Calculated properties

r2SCAN gives YRhAl₁₁ [No. 12] a bulk modulus of 99 GPa. r2SCAN gives Rh₄AuIn₅ [No. 123] a reflectance (450 nm) of 45 %, a reflectance (550 nm) of 51 %, a reflectance (633 nm) of 53 % and a reflectance (650 nm) of 53 %. r2SCAN gives BaFe4P12 [Im-3] an electrons per atom (filled shells, Ba 5p) of 5.9, a band centre from the Fermi level (filled shells, Ba 5p) of -12.47 eV, an electrons per atom (filled shells, Fe 3d) of 7.0, a band centre from the Fermi level (filled shells, Fe 3d) of -1.47 eV, an electrons per atom (filled shells, P 3p) of 3.5 and a band centre from the Fermi level (filled shells, P 3p) of -3.90 eV. r2SCAN+rVV10 shifted to the HSE06 gap gives CoFeS₂ [No. 39] a refractive index at 589 nm (along a) of 4.58, a refractive index at 589 nm (along b) of 4.60 and a refractive index at 589 nm (along c) of 2.69. r2SCAN predicts that TaCoRhGa [No. 216] has a reflectance (450 nm) of 49 %, a reflectance (550 nm) of 54 %, a reflectance (633 nm) of 49 % and a reflectance (650 nm) of 49 %. r2SCAN shifted to the HSE06 gap gives AgSiP [No. 160] a calculated onset above band gap of 0.35 eV, an onset of direct absorption at 10 per μm of 1.86 eV, a direct absorption at 589 nm of 17 per μm and an efficiency of an ideal solar cell 0.5 μm thick by direct absorption of 21.4 %. r2SCAN gives La₄CuAl [No. 11] a mean Bader charge (La) of 0.77 e, a mean Bader charge (Cu) of -1.51 e and a mean Bader charge (Al) of -1.58 e. GW (G0W0 from r2SCAN) predicts that sulvanite-type Cu₃VTe₄ has a calculated band gap of 1.17 eV. r2SCAN predicts that La6Mg5Ga [Cmmm] has a bulk modulus of 37 GPa. r2SCAN gives Hf2CoRu5B2 [P4/mbm] a states at Fermi level with spin-orbit coupling of 0.41 per eV per atom and a cohesive energy with spin-orbit coupling of 6.52 eV/atom. r2SCAN gives Sr₂AuGa₂ [No. 12] a permittivity at 633 nm (ε1) of -6.3 and a permittivity at 633 nm (ε2) of 17. r2SCAN predicts that Cr₂NiIr [No. 123] has a permittivity at 633 nm (ε1) of 16 and a permittivity at 633 nm (ε2) of 33. r2SCAN shifted to the HSE06 gap gives Sr(BF4)(PF6) [P-62m] an onset of direct absorption at 1 per μm of 11.00 eV, a calculated onset above band gap of 0.88 eV, an onset of direct absorption at 10 per μm of 11.57 eV, a direct absorption at 589 nm of 0.00 per μm and an efficiency of an ideal solar cell 0.5 μm thick by direct absorption of 0.0 %. r2SCAN shifted to the HSE06 gap predicts that Na₂TiGeS₅ [No. 36] has a calculated onset above band gap of 0.43 eV, an onset of direct absorption at 10 per μm of 2.87 eV, a direct absorption at 589 nm of 0.00 per μm and an efficiency of an ideal solar cell 0.5 μm thick by direct absorption of 12.2 %. r2SCAN shifted to the HSE06 gap + spin-orbit coupling gives Sb₂TeSe₂ [No. 62] a refractive index at long wavelengths of 5.57, an electronic permittivity of 31.0, a refractive index at 589 nm of 3.75, a birefringence at long wavelengths of 3.349, a birefringence at 589 nm of 1.732 and an onset of direct absorption at 1 per μm of 0.52 eV. HSE06 predicts that Cu2ZnGeTe4 [I-42m] has a calculated least direct gap of 0.53 eV, a calculated band gap with spin-orbit coupling of 0.17 eV and a calculated least direct gap with spin-orbit coupling of 0.29 eV. r2SCAN gives NdCrAsO [No. 129] (remark: 4f moments left out) a log moment slope with log volume of 0.64 and a hydrostatic bulk modulus of 80.9 GPa. r2SCAN gives Ba7In2Se6F8 [C2/m] a mean Bader basin volume (Ba) of 25.3 Å³, a mean Bader basin volume (In) of 20.2 Å³, a mean Bader basin volume (Se) of 36.7 Å³ and a mean Bader basin volume (F) of 15.0 Å³. r2SCAN gives SrRhPb [No. 12] an electrons per atom (filled shells, Rh 4d) of 8.6, a band centre from the Fermi level (filled shells, Rh 4d) of -1.95 eV, an electrons per atom (filled shells, Pb 6s) of 1.7, a band centre from the Fermi level (filled shells, Pb 6s) of -8.84 eV, an electrons per atom (filled shells, Pb 6p) of 3.0 and a band centre from the Fermi level (filled shells, Pb 6p) of -2.25 eV. r2SCAN+rVV10 predicts that Cs2Pm2PaSe6 [C2/m] has a distance to the next valence band of its spin of 1.80 eV and a distance to the valence top of the other spin of 1.77 eV. r2SCAN+rVV10 gives C12H10Cd2N16 [P-1] an elastic constant (C11) of 31.2 GPa, an elastic constant (C12) of 11.3 GPa, an elastic constant (C13) of 10.3 GPa, an elastic constant (C22) of 25.4 GPa, an elastic constant (C23) of 11.7 GPa and an elastic constant (C33) of 36.1 GPa. r2SCAN gives Mg₃CoPd₂Sn₃ [No. 189] a nearest neighbours (Co–Sn) of 2.62 Å, a nearest neighbours (Pd–Sn) of 2.78 Å and a nearest neighbours (Mg–Pd) of 2.86 Å. r2SCAN predicts that Zr₂PtIn [No. 123] has a reflectance (450 nm) of 46 %, a reflectance (550 nm) of 47 %, a reflectance (633 nm) of 48 % and a reflectance (650 nm) of 48 %. r2SCAN predicts that Rb₃K₂IO₆ [No. 12] has a quadrupole coupling size (I) of 6.22 MHz and a highest NQR line (I) of 1.77 MHz.